formula & case & method & remark & energy relative to the bulk monoclinic (P21/c) phase and free H2O at 0 K [meV per cation] \\
\hline
isolated slab with 8 metal-atom layers built from bulk P42/nmc Hf$_{0.5}$Zr$_{0.5}$O$_{2}$ in the (112) orientation & Miller indices referred to a 3.6 × 3.6 × 5.2 Å cell, alternating Hf and Zr planes, 1 H$_{2}$O adsorbed per 37 Å² cell on each surface & r2SCAN on r2SCAN+rVV10 geometries & not checked against measurements; it may have no barrier to the lower form; only metastable & 308.9 \\
unsupported 8-cation-layer ZrO$_{2}$ ($\bar{1}$01) slab cleaved from the monoclinic P21/c phase & H$_{2}$O uptake: 2 per 35 Å² per face & one-shot HSE06 on r2SCAN+rVV10 orbitals and geometries & not checked against measurements & 35.7 \\
unsupported 6-cation-layer HfO$_{2}$ (001) slab cleaved from the monoclinic P21/c phase & H$_{2}$O uptake: 1 per 26 Å² per face & HSE06 on r2SCAN+rVV10 geometries & not checked against measurements & 125.7 \\